Calculated properties

Crystal; Symmetry; Case; Functional; Remark; Result
Ba2ZnAsSb; P21/m; (100) surface, 14.9 Å film; GGA-PBEsol; -; electron affinity 2.7 eV
titanium niobium aluminum nitride TiNbAlN; P-6m2; neutral vacancy on the titanium sublattice, 32-atom cell, from the pure elements; GGA-PBEsol; -; formation energy 3.3 eV
intermetallic Hf2TiNi2; Immm; (001)-oriented surface, 12.6 Å film; HSE; -; theoretical band gap 0.0 eV
Rb2LaOsO6; Fm-3m; -; GGA-PBEsol; -; theoretical band gap 0.0 eV
Ga3AlP3Sb; R3m; (11-20) surface, 4.0 Å film; mBEEF; doubtful: it includes the strain energy of another functional's geometry; surface energy 0.5 J/m2
intermetallic PtAu3Ag4; P-1; neutral vacancy on the platinum sublattice, 32-atom cell, from the pure elements; GGA-PBEsol; -; formation energy 1.2 eV
In2Ga4Te5Se; Cm; -; r2SCAN+D3(BJ)+SOC; -; electron effective mass 0.21 m_e
SrPbCdO2Cl2; Cm; neutral Sr vacancy, 28-atom cell, from the pure elements; MACE-MPA-0 (machine-learned potential); -; formation energy 6.8 eV
Sc3GeN; Cmcm; -; GGA-PBEsol; -; density of states within about 0.4 eV of the Fermi level 0.707 states/eV per atom
calcium rhodium nitride Ca2RhN2; I4/mmm; (001)-oriented surface, 18.4 Å film; SevenNet-0 (machine-learned potential); -; surface energy 0.4 J/m2
Co3Pt4Ni; I4/mmm; -; r2SCAN+rVV10; -; "density of states within about 0.4 eV of the Fermi level 0.813 states/eV per atom; spin polarisation near the Fermi level -61.20 %; largest spin moment on one atom 2.190 μB"
In5AlN3As3; P31m; -; SCAN; -; density of states within about 0.4 eV of the Fermi level 0.195 states/eV per atom